Simulation summary

With LDA on r2SCAN+rVV10 geometries, we obtain for a free-standing ZrO₂ slab (parent phase: polar orthorhombic Pca21, orientation: (111), cation layers: 6) (polar axis c, bare) (remark: not checked against measurements) a ΔE_bulk of the parent phase relative to the m-phase (P21/c) of 40.1 meV per cation and a vacuum level difference between the polar faces (positive minus negative) of -1.68 eV.
With r2SCAN on r2SCAN+rVV10 geometries, we obtain for a free-standing (101) film of 8 cation layers cut from polar orthorhombic (Pmn21) HfO2 (indexed on a 3.4 × 5.1 × 3.8 Å cell, bare, faces named by its polarization as cut) (remark: not checked against measurements) a ΔE_bulk of the parent phase relative to the m-phase (P21/c) of 125.0 meV per cation.
Calculations on a T-phase (P42/nmc) Hf₀.₅Zr₀.₅O₂ (001) film with 6 layers of metal ions and vacuum on both sides (indexed on a 3.6 × 3.6 × 5.2 Å cell, Hf and Zr in alternate planes, with 1 H2O taken up on each face per 26 Å² cell) with r2SCAN+rVV10 (remark: not checked against measurements) yield a ΔE_bulk of the parent phase relative to the m-phase (P21/c) of 94.5 meV per cation.